{"formula": "KBeBr3", "sg": "Immm, no. 71", "xc": "r2SCAN+rVV10", "cell volume per atom [Å³/atom]": 29.0}